Computed values

HCOOH* → HCO* + OH* on Mo(111) / harmonic transition-state theory on rev-vdW-DF2 (remark: this method missed its lab check on barriers) / log10(k$_{f}$/s⁻¹) at 200 °C 12.4 / log10(k$_{f}$/s⁻¹) at 300 °C 12.5 / log10(k$_{f}$/s⁻¹) at 400 °C 12.6 / log10 of the reverse rate constant in s⁻¹ at 300 °C, per site at unit coverages 4.7 / log₁₀ of the surface reaction probability per collision from the gas phase at 300 °C 0.0
N_O in low-density a-InGaZnO$_{4}$ (5.53 g/cm³), O site, original bond lengths Zn–O 1.82 Å, Ga–O 1.90 Å, In–O 2.21 and 2.49 Å / HSE06 (remark: a learned potential made the glass; not checked against measurements, and a related check on crystals missed; the RPA puts such levels lower in energy; one site in one model) / charge-state transition level (+/-) under the CBM 1.49 eV